Rb2Li2AsBr (R3m) by PBEsol (remark: doubtful: the gap is so narrow that the bands may be inverted) -> direction-averaged hole mass mh (harmonic mean) 1.566 m_0
gallium sulfide GaS (R3m), ε_[0001] = +2.4%, uniaxial by PBEsol+D3(BJ) -> direction-averaged hole mass mh (harmonic mean) 0.387 m_0, energy difference ΔE with respect to the unstrained lattice 1.686 meV per atom, applied uniaxial stress (σ > 0 for tension) 0.989 GPa